r²SCAN predicts that Hf2GaC (P6_3/mmc) has a magnetic moment of 0.00 μB per atom.
HSEsol gives GeTe3 (Pmm2) a magnetic moment of 0.00 μB per atom.